| crystal | space group | functional | total magnetic moment per atom [μB per atom] |
|---|---|---|---|
| PaOF₃ | R32 | r2SCAN+rVV10 | 0.00 |
| antiperovskite Ni₃CdN | - | DFT (r2SCAN) | 0.00 |
| RbAuCl₂ | P4/mmm | r2SCAN+rVV10 | 0.00 |
| KSrNbTcO₆ | P4/nmm | DFT (r2SCAN) | 0.00 |
| LaAu | Pnma | DFT-PBE | 0.00 |
| YNiGa₂ | Cmcm | DFT (r2SCAN) | 0.00 |
| ThZrI₈ | I-4 | r2SCAN+rVV10 | 0.00 |
| LuCoAl | Pnma | DFT (r2SCAN) | 0.00 |
| InAlSb2 | R3m | DFT (r2SCAN) | 0.00 |
| YOs₃P₂ | P6/mmm | DFT (r2SCAN) | 0.00 |
| CuFeGe₂N₄ | Pc | hybrid DFT (HSE06) | 0.00 |
| Mg₂Hg₄Si₃Te₁₁ | P1 | DFT (r2SCAN) | 0.00 |
| NaFeO₃ | Pnma | DFT-PBE | 0.00 |
| CsBaBiO₄ | I4mm | r2SCANh | 0.00 |
| HfIr2Sn2Sb | R3m | DFT (r2SCAN) | 0.00 |
| VFe₂Ir₃ | C2/m | DFT (r2SCAN) | 0.49 |